Compound  Space group  Method  Cell parameter a [angstrom]  c lattice constant [angstrom]  Density [g/cm^3]  Average nearest-neighbour interatomic distance [angstrom]  Mean interatomic distance between molybdenum and its 14 nearest neighbouring atoms [angstrom]
MoAl  P4/nmm, No. 129  DFT-r2SCAN  3.215  5.895  6.699  2.687  2.879